Calculated properties

Formula & System & Method & Remark & in vacuo electronic energy contribution to the free energy of activation at 25 °C [kJ mol⁻¹] & Continuum solvation correction ΔΔG_solv to the free-energy barrier at 25 °C [kJ mol⁻¹] & Contribution of the zero-point energy change to the free energy of activation at 25 °C [kJ mol⁻¹] & Thermal enthalpy component of the free energy barrier at 25 °C [kJ mol⁻¹] & −TΔS‡ at 25 °C [kJ mol⁻¹] \\
\hline
the aqueous cleavage of the Si-Cl bond of Si(OSiH3)(OH)2-Cl (a cluster model of SiO2 with leftover Cl) by acid hydrolysis with H3O⁺ & 3 further explicit waters, etchant at 1 mol/L, associative path & ωB97M-V/SMD//B3LYP-D4 & this method missed its lab check; probably too high, as the hydronium must stay beside the bond & 83.3 & -93.3 & 9.7 & -7.0 & 68.5 \\
HCl attack on an YCl2(H2O)-OY(OH)2(H2O) cluster representing Y2O3 with Y–O bond rupture in aqueous medium & 3 additional explicit water molecules, 1 M preassociated etchant, incoming ligand binds to the metal first & ωB97M-V/SMD//B3LYP-D4 & this method missed its lab check; the metal has fewer neighbors than in many solids, so may react far more easily than its film; the metal may hold too few waters; ωB97M-V's barriers on metals are below measured ones; forms with a further bridge, which can be much lower, were left out & -96.7 & 167.8 & 0.6 & -3.5 & 3.6 \\
the aqueous cleavage of the Sb-O bond of Sb(OH)2-OSb(OH)2 (a cluster model of the native oxide of a III-V compound of Sb) by H2O2 (keeping its O-O bond) & 3 further explicit waters, etchant at 1 mol/L, associative path & ωB97M-V/SMD//B3LYP-D4 & this method missed its lab check & -77.5 & 91.3 & 0.3 & -5.5 & 67.1 \\
Si–Ge bond cleavage in SiHF2-GeH3 (a cluster model of SiGe) by HF2⁻ in aqueous solution & associative pathway, 3 additional explicit waters, etchant concentration 1 mol/L & ωB97M-V/SMD//B3LYP-D4 & this method missed its lab check; ωB97M-V's barriers for Ge and SiGe are far above those from measured etch rates & 79.8 & -50.2 & 1.1 & -4.6 & 9.3 \\
oxidation of the Si–Si bond in the silicon cluster model SiH2(OH)–Si(OH)3 by aqueous peracetic acid & stepwise oxidative pathway, 1 M etchant, 3 added explicit waters & ωB97M-V/SMD//B3LYP-D4 & this method missed its lab check & 4.7 & -4.3 & 12.8 & -6.5 & 68.3 \\
aqueous oxidation of the Si-Si bond of Si(OSiH3)(SiH3)(OH)-SiH3 (a cluster model of silicon with oxygen) by HO2⁻ & stepwise oxidative pathway, 1 M etchant, 3 added explicit waters & ωB97M-V/SMD//B3LYP-D4 & this method missed its lab check & -3.5 & 23.8 & 0.8 & -5.0 & 13.2 \\
aqueous cleavage of the B-O bond of [B(OH)3-OSiH3]⁻ (a cluster model of borosilicate glass) by acid hydrolysis with H3O⁺ & 3 additional explicit water molecules, 1 M etchant, dissociative pathway & ωB97M-V/SMD//B3LYP-D4 & this method missed its lab check & 43.5 & -8.2 & -3.3 & -0.5 & 1.1 \\
aqueous-phase H3PO4 attack that cleaves the Al–O bond of the Al-silicate model cluster Al(OH)2(H2O)-OSi(OH)3 & pathway with the entering group first bound to the metal, at 1 M etchant with 3 more explicit waters & ωB97M-V/SMD//B3LYP-D4 & this method missed its lab check; the metal has fewer neighbors than in many solids, so may react far more easily than its film; the metal may hold too few waters; ωB97M-V's barriers on metals are below measured ones; forms with a further bridge, which can be much lower, were left out & 109.3 & -59.4 & -11.1 & -3.9 & 6.9 \\